Computed values

When nickel oxide (NiO) (R3̄m, rhombohedral) (+1.2% biaxial strain in the (11-20) plane) is calculated with GGA-PBEsol, the largest atomic spin magnetic moment is 1.269 Bohr magnetons, the E(ε) − E(0) is 2.172 meV/atom and the direction-averaged in-plane stress σip (positive for tension) is 3.505 GPa. When unstrained NiO (rhombohedral, R-3m) is measured, the ordered moment is 2 μB (for Ni, neutron diffraction).
We ran HSEsol on a two-dimensional crystal of nickel chloride (NiCl₂) and found that its largest atomic spin magnetic moment is 1.598 Bohr magnetons.
We ran HSE on CoCdCr₄O₈ (F4̄3m, cubic) (on the lattice of CoZnCr4O8) and found that its largest atomic spin magnetic moment is 2.903 Bohr magnetons.
We ran GGA-PBE on TiBiSc₂O₆ (R3, rhombohedral) and found that its largest atomic spin magnetic moment is 0.157 Bohr magnetons.
We ran DFT-LDA on VCl₂I₂ (Cmmm, orthorhombic) and found that its largest atomic spin magnetic moment is 1.094 Bohr magnetons.
We ran HSE on BiMn₂SbO₆ (R3, rhombohedral) (spins ferromagnetic) and found that its largest atomic spin magnetic moment is 3.978 Bohr magnetons.
We ran r²SCAN on FeHg3OF6 (P63mc) and found that its largest atomic spin magnetic moment is 4.070 Bohr magnetons.
When DyBi₂O₄I (P4/mmm, tetragonal) is calculated with rSCAN, the largest atomic spin magnetic moment is 4.850 Bohr magnetons.
When CsAgCoF4 (P21/c) is calculated with PBE+U, the largest atomic spin magnetic moment is 2.740 Bohr magnetons.
We ran GGA-PBEsol on La₂RuNiO₆ (P4/mmm, tetragonal) (remark: doubtful) and found that its largest atomic spin magnetic moment is 0.285 Bohr magnetons.
We ran r²SCAN on a sheet of V2S3Se and found that its largest atomic spin magnetic moment is 1.044 Bohr magnetons.
When a two-dimensional crystal of CrGaS₂Cl₂ (on the lattice of CrGaS2Br2) is calculated with PBEsol+U, the largest atomic spin magnetic moment is 3.229 Bohr magnetons.